LDA (VWN) predicts that MoReSe4 [P-6m2] has a density of states N(E) averaged over approximately EF ± 0.2 eV of 0.554 states/eV per atom.

GGA-PBE gives a freestanding sheet of TiSSe a density of states N(E) averaged over approximately EF ± 0.2 eV of 0.233 states/eV per atom.

GGA-PBEsol predicts that W3NbCN3 [P3m1] has a density of states N(E) averaged over approximately EF ± 0.2 eV of 0.383 states/eV per atom.

r²SCAN predicts that CsCl-type RuSi (remark: doubtful: the k-mesh, or the interpolation on it, may be too coarse) has a density of states N(E) averaged over approximately EF ± 0.2 eV of 0.118 states/eV per atom.

PW91 gives AgRu [P4/mmm] a density of states N(E) averaged over approximately EF ± 0.2 eV of 1.375 states/eV per atom and a mean magnitude of the group velocity on the Fermi surface of 3.722 10⁵ m/s.

GGA-PBE gives TaHfBa2O6 [P4/mmm] (uniaxial strain ∥ [001]: -2.4%) (remark: doubtful: the k-mesh, or the interpolation on it, may be too coarse) a density of states N(E) averaged over approximately EF ± 0.2 eV of 0.195 states/eV per atom.

PW91 predicts that rock-salt YBi [Fm-3m] has a density of states N(E) averaged over approximately EF ± 0.2 eV of 0.148 states/eV per atom, a Voigt–Reuss–Hill shear modulus of 31.46 GPa, a Young's modulus E in the Hill approximation of 79.21 GPa, an elastic stiffness constant C11 of 130.4 GPa, an elastic stiffness constant C12 of 17.00 GPa and an elastic stiffness constant C44 of 20.74 GPa.

SCAN predicts that Al2RhRu3Ti2 [P4/mmm] (+2% biaxial (001) strain at constant perpendicular cell length) has a density of states N(E) averaged over approximately EF ± 0.2 eV of 0.330 states/eV per atom.

GGA-PBEsol gives Co4HfZrSi4 [Cmmm] (-1.5% biaxial strain in the (001) plane) (remark: doubtful: the k-mesh, or the interpolation on it, may be too coarse) a density of states N(E) averaged over approximately EF ± 0.2 eV of 0.532 states/eV per atom.

GGA-PBEsol predicts that Pb3Si [P-4m2] has a density of states N(E) averaged over approximately EF ± 0.2 eV of 0.270 states/eV per atom, a mean magnitude of the group velocity on the Fermi surface of 6.258 10⁵ m/s, a Voigt–Reuss–Hill shear modulus of 9.09 GPa, a Young's modulus E in the Hill approximation of 25.23 GPa, an elastic stiffness constant C11 of 51.94 GPa and an elastic stiffness constant C12 of 27.34 GPa.

GGA-PBE predicts that Si3CGe2 [P3m1] ((0001) plane strained biaxially by +3%) has a density of states N(E) averaged over approximately EF ± 0.2 eV of 0.091 states/eV per atom.

GGA-PBEsol predicts that cubic TaSrO3 has a density of states N(E) averaged over approximately EF ± 0.2 eV of 0.222 states/eV per atom.